Simulation summary

- the gas-phase dissociative electron attachment e⁻ + WEtF5 → WF5 + C2H5⁻: PBE0-D3(BJ)//ωB97X-D3(BJ) (remark: not checked against measurements) thermochemical threshold at 0 K 2.29 eV
- Si (Fd-3m), copper interstitial at the Lomer edge dislocation, Burgers vector 1/2⟨110⟩, line along ⟨110⟩, glide plane (001), core structure: 5/7 ring, one defect per 15.4 Å of line: HSE06 on r²SCAN geometries (remark: the same calculation in r2SCAN missed its lab check; the crystal between the cell's cores is strongly sheared) Eb to the dislocation (Eb > 0 attractive), EF − E_VBM = 0.23 eV 0.22 eV, Eb to the dislocation (Eb > 0 attractive), EF − E_VBM = 0.93 eV 0.48 eV
- gas-phase reaction SbH2(OH) → SbH + H2O: ωB97M(2)//PBE0-D3(BJ) (remark: not checked against measurements) enthalpy change of the reaction at 298 K 89.5 kJ/mol
- 4H-SiC (P63mc), As on Si's site next to a vacancy of Si, 4H polytype, charge -2, spin 1/2, on the quasi-cubic site of Si and the quasi-cubic site of Si, about C1 symmetry, nucleus: C with 4 Si at 1.87 to 1.91 Å, 2.92 Å from the atom with the most spin: r²SCAN on HSE06 geometries (remark: in a test radical the isotropic part was over 25% off the all-electron value) ¹³C Fermi contact term a 18.5 MHz, ¹³C anisotropic hyperfine parameter b (A∥ = a + 2b) 3.55 MHz
- Zr-terminated P6/mmm Zr4Al3(10-10) with a flat, clean surface, cut with its top layer 0.79 Å above the next (Al) layer, primitive surface cell: LAK + Boltzmann transport (remark: the same calculation in r2SCAN missed its lab check on pure metals) 1 − p, with p the Fuchs specularity parameter (0 for specular reflection) 0.246, surface-scattering contribution to the resistivity–thickness product per surface, thick-film limit, averaged over current directions 7.16 μΩ cm nm, dρ/d(1/t) per surface in the thick-film limit, J ∥ [0001] 1.05 μΩ cm nm, dρ/d(1/t) per surface in the thick-film limit, J ∥ [1-210] 13.28 μΩ cm nm, fraction of drift momentum lost in electron scattering, 1 - p, before relaxation (0 if specular) 0.192, excess resistivity × film thickness per surface, thick-film limit, assuming completely diffuse surface scattering 29.07 μΩ cm nm
- electron-induced dipolar dissociation of gaseous CClBr2 into Cl⁻ and CBr2⁺: CCSD(T)//ωB97X-D3(BJ) (remark: not checked against measurements) thermochemical threshold at 0 K 8.17 eV
- HfSiO4 (I41/amd), N on O's site next to a vacancy of O, charge 0, spin 1/2, about Cs symmetry, nucleus: Hf with 7 O at 2.04 to 2.23 Å, 3.71 Å from the atom with the most spin: HSE06 (remark: this charge is never the stable one; the isotropic part lacks core polarization) A_iso(¹⁷⁷Hf) 45.7 MHz, dipolar ¹⁷⁷Hf hyperfine coupling constant T (A∥ = a_iso + 2T) 5.93 MHz
- amorphous Al2O3 with 7.2 F per nm², O atom (bonded to H and C; donating an H bond to F) of intact adsorbed acetic acid, coverage 0.90 per nm²: HSE06 ΔSCF on r²SCAN+rVV10 geometries (remark: its lab check passed, but had no case like this; one small patch, and a learned potential made the glass; the surface is metastable, as it has a lower form) oxygen 1s ionisation energy referred to the adsorbate-free surface's vacuum level after calibration against a single measured line 541.21 eV, XPS chemical shift of O 1s from the substrate component 3.49 eV